Computed values

| Formula | Symmetry | Functional | Result |
|---|---|---|---|
| Bi7Ta3O18 | #1 | derived from the study of a defect (r2SCAN, against HSE06's band edges), and from the study of self-trapping (r2SCAN, with the carrier's self-interaction removed) | energy cost of replacing a hole with a proton -1.05 eV |
| Zn4TeSe3 | #160 | r2SCAN with spin-orbit coupling | energy gap from the r2SCAN meta-GGA with spin-orbit interaction 0.78 eV |